Formula  Case  Theory  Remark  Lower limit of log10 of the uptake rate on Mo(110) over that on SiOCH (150 °C)  Upper limit of log10 of the uptake rate on Mo(110) over that on SiOCH (150 °C)
bare Mo(110) versus methylated amorphous SiO2 (a model of SiOCH), with 2.8 Si-CH3 and 1.4 OH per nm²  initial uptake of bis(ethylcyclopentadienyl)ruthenium after the inhibitor acetylacetone (enol) (100 Pa; a layer with a one-molecule gap in each cell wherever it stays), precursor at 10 Pa  transition-state theory on optB88-vdW//r²SCAN+rVV10 (no better than guessing on published processes)  r2SCAN+rVV10 missed its lab check on sticking probabilities; first steps on ideal surfaces, not a film's selectivity; one patch of a glass that a learned potential made; the limits are for a further step that takes 1 s or no time; the slab may have a lower form; this approach missed its lab check on selectivity; uptake on Mo(110) may be too high; uptake on SiOCH may be too high  2.5  6.2